Computed values

| Formula | Space group | System | Theory | Ionization potential [eV] |
|---|---|---|---|---|
| Bi4Se3Te3 | P2/m | sheet, 2 layers | HSE06 hybrid DFT | 5.54 |
| β-NaFeO2-type LiGaS2(100) surface | - | 9.8 Å thick | HSE06@PBE | 6.82 |